Q: What does DFT-LDA give for N substituting for O (6-fold site) in SrRuO3 in I4/mcm (16.7% N)?
A: The density of states within about 0.4 eV of the Fermi level is 0.522 states/eV per atom, the net spin moment of the cell is 0.016 μB, the largest spin moment on one atom is 0.004 μB and the spin polarisation near the Fermi level is -17.50 %.

Q: What does DFT-LDA give for In2Au3Ag3 in Pmm2?
A: The density of states within about 0.4 eV of the Fermi level is 0.275 states/eV per atom.

Task: estimate the r2SCAN+D3(BJ) result for a Cd dopant on an Ag site (14-fold site) in Ag4SrSb2 in R-3m (x_Cd = 6.25%).
Answer: density of states within about 0.4 eV of the Fermi level 0.158 states/eV per atom

Task: estimate the DFT (PBEsol) result for Si3GeC2 in C2.
Answer: density of states within about 0.4 eV of the Fermi level 0.205 states/eV per atom and energy of mixing from SiGe and SiC in the Imm2 structure 68.54 meV/atom

Q: What does SCC-DFTB (tight binding) give for a neutral Ag vacancy in face-centered cubic Ag (27-atom host supercell) (remark: doubtful: the k-mesh, or the interpolation on it, may be too coarse)?
A: The density of states within about 0.4 eV of the Fermi level is 0.383 states/eV per atom.

Q: What does DFT (r2SCAN) give for Ag substituting for Mg in MgRuSn4 in I4/mcm (1 in 4)?
A: The density of states within about 0.4 eV of the Fermi level is 0.191 states/eV per atom.

Q: What does optB88-vdW give for Pb2Si3CGe4 in Cm?
A: The density of states within about 0.4 eV of the Fermi level is 0.310 states/eV per atom.

Q: What does DFT (PBEsol) give for an O dopant on a N site (next to 4 Co and 2 Ni) in Cd2Ni3Co3N2 in Pmmm (x_O = 12.5%)?
A: The density of states within about 0.4 eV of the Fermi level is 0.850 states/eV per atom, the spin polarisation near the Fermi level is -38.19 %, the net spin moment of the cell is 13.01 μB and the largest spin moment on one atom is 0.984 μB.